Calculated properties

Calculations on a (010)-oriented surface of monoclinic La3NPBi in No. 11 (slab thickness = 4.3 Å) with r2SCAN yield a CBM depth below vacuum of 2.52 eV. With HSE06, we obtain for a (100)-oriented surface of tetragonal Sn2CdTe3 in No. 139 (slab thickness = 4.4 Å) (remark: doubtful: this k-mesh is coarse for a metal) a CBM depth below vacuum of 3.86 eV.